Calculated properties

hydroxylated α-cristobalite SiO$_2$(101) with 4.9 single silanols per nm², reaction O-VO(OiPr)2* + H2O + H2O → O-VO(OH)(OiPr)* + iPrOH + H2O (co-reactant's ligand exchange; following O-H* + VO(OiPr)3 → O-VO(OiPr)2* + iPrOH; the grafted V is bonded to one O of the surface), cell cross-section 1.63 nm² parallel to the surface by transition-state theory on rev-vdW-DF2//r2SCAN+rVV10 (remark: r2SCAN+rVV10 missed its lab check on barriers; a higher saddle may lie on the way; the products lie above the transition state) -> base-10 logarithm of the rate constant (s⁻¹) at 100 °C, with the adsorbed state as the initial state 1.7, base-10 logarithm of the rate constant (s⁻¹) at 200 °C, with the adsorbed state as the initial state 3.7, base-10 logarithm of the rate constant (s⁻¹) at 300 °C, with the adsorbed state as the initial state 5.0, base-10 logarithm of the rate constant (s⁻¹) at 400 °C, with the adsorbed state as the initial state 5.9